DFT results

ordered Mo0.5W0.5Ge2 (space group No. 65), P = 9 GPa by HSE06 => lowest optical phonon at the zone centre (negative if imaginary) 140.5 cm⁻¹
In2BaCl2Br2 (space group No. 12), keeping the In2PbCl2Br2 lattice by rVV10 => lowest optical phonon at the zone centre (negative if imaginary) 28.88 cm⁻¹
ordered Sn0.5Ge0.2Si0.3 (space group No. 44), ε_biax = -2.4% in the (100) plane by PBEsol => lowest optical phonon at the zone centre (negative if imaginary) 25.74 cm⁻¹
Tl2ZrF6 (space group No. 164), P = 7.5 GPa by PBEsol => lowest optical phonon at the zone centre (negative if imaginary) 58.52 cm⁻¹, mean electronic relative permittivity 3.459, long-wavelength refractive index (mean over directions) 1.860, birefringence (extraordinary less ordinary index) -0.052
NbRuSi2 (space group No. 129) by PET-OMat-S (machine-learned potential) => lowest optical phonon at the zone centre (negative if imaginary) 120.4 cm⁻¹
LaNi3Cu2 (space group P6/mmm), +2.4% biaxial strain in the (0001) plane, other dimensions held by PBEsol => lowest optical phonon at the zone centre (negative if imaginary) 51.35 cm⁻¹
alpha-PbO2 (space group No. 60), [001]–[100] shear strain: +3.6% by PET-MAD-S 1.6 (machine-learned potential) => lowest optical phonon at the zone centre (negative if imaginary) 83.26 cm⁻¹
ordered K0.5Rb0.5BiS2 (space group No. 5) by HSE06 => lowest optical phonon at the zone centre (negative if imaginary) 47.88 cm⁻¹
ScNbO4 (space group No. 36), ε_biax = +1.6% in the (001) plane by PET-MAD-S 1.6 (machine-learned potential) => lowest optical phonon at the zone centre (negative if imaginary) -47.37 cm⁻¹
ZnTl2 (space group No. 140) by PBEsol => lowest optical phonon at the zone centre (negative if imaginary) 37.53 cm⁻¹
Sr3Sc2O6 (space group I4/mmm) by PBEsol => lowest optical phonon at the zone centre (negative if imaginary) 63.32 cm⁻¹, mean electronic relative permittivity 4.093, long-wavelength refractive index (mean over directions) 2.023, birefringence (extraordinary less ordinary index) -0.012
LiRuF6 (space group No. 149), ε_biax = +3% in the (11-20) plane by HSE06 => lowest optical phonon at the zone centre (negative if imaginary) 97.11 cm⁻¹
CaAuAs (space group No. 187), under uniaxial strain of +3% in the [1-100] direction by HSE06 => lowest optical phonon at the zone centre (negative if imaginary) 47.54 cm⁻¹
MgBeGe2P4 (space group No. 82) by PET-OMAD-S (machine-learned potential) => lowest optical phonon at the zone centre (negative if imaginary) 110.0 cm⁻¹
CsIrO2 (space group No. 164) by r²SCAN+D3(BJ)-ATM => lowest optical phonon at the zone centre (negative if imaginary) 38.21 cm⁻¹, mean electronic relative permittivity 6.346, long-wavelength refractive index (mean over directions) 2.519, birefringence (extraordinary less ordinary index) -0.276
Au3SbSe4 (space group No. 215) by r2SCAN => lowest optical phonon at the zone centre (negative if imaginary) -35.01 cm⁻¹
Ba2Au (space group No. 139) by MACE-MPA-0 (machine-learned potential) => lowest optical phonon at the zone centre (negative if imaginary) 44.47 cm⁻¹
BaO (space group No. 194), P = 2 GPa by r2SCAN => lowest optical phonon at the zone centre (negative if imaginary) 71.83 cm⁻¹
P2Te2S (space group No. 166) by r²SCAN+D3(BJ) => lowest optical phonon at the zone centre (negative if imaginary) 52.74 cm⁻¹
CdNiOS (space group No. 129) by MACE-MPA-0 (machine-learned potential) => lowest optical phonon at the zone centre (negative if imaginary) -40.13 cm⁻¹
SrNiZnGa (space group R3m) by HSE06 => lowest optical phonon at the zone centre (negative if imaginary) 70.23 cm⁻¹
ordered Ba0.5Sr0.5SeO3 (space group No. 148), under uniaxial strain of +1% in the [1-100] direction by r2SCAN => lowest optical phonon at the zone centre (negative if imaginary) 73.17 cm⁻¹, mean electronic relative permittivity 3.020, long-wavelength refractive index (mean over directions) 1.738
K2TeBr3Cl3 (space group No. 8) by MACE-MPA-0 (machine-learned potential) => lowest optical phonon at the zone centre (negative if imaginary) -31.09 cm⁻¹
ScAu2Sn (space group No. 139) by PBEsol => lowest optical phonon at the zone centre (negative if imaginary) 75.61 cm⁻¹
IrPt2Pd (space group P4/mmm), on the lattice of CoPt2Pd by PET-OMat-S (machine-learned potential) => lowest optical phonon at the zone centre (negative if imaginary) 95.40 cm⁻¹
SrPtSi3 (space group No. 107), P = 5 GPa by r2SCAN => lowest optical phonon at the zone centre (negative if imaginary) 130.0 cm⁻¹
ordered Hg0.25Cd0.75O (space group No. 47), [010] axis strained by +3%, remaining dimensions unchanged by r2SCAN => lowest optical phonon at the zone centre (negative if imaginary) 71.27 cm⁻¹
Pb4Zr3O10 (space group No. 139) by MACE-MPA-0 (machine-learned potential) => lowest optical phonon at the zone centre (negative if imaginary) -116.7 cm⁻¹
Ti3Mo3PdAl (space group R3) by PET-MAD-S 1.6 (machine-learned potential) => lowest optical phonon at the zone centre (negative if imaginary) 124.3 cm⁻¹
SnCGeSi5 (space group No. 25), [001]–[010] shear strain: +2.25% by HSE06 => lowest optical phonon at the zone centre (negative if imaginary) 73.00 cm⁻¹
Cu3Ag (space group No. 65) by PBEsol => lowest optical phonon at the zone centre (negative if imaginary) 74.17 cm⁻¹
Hf2PbN (space group No. 194) by HSE06 => lowest optical phonon at the zone centre (negative if imaginary) 40.90 cm⁻¹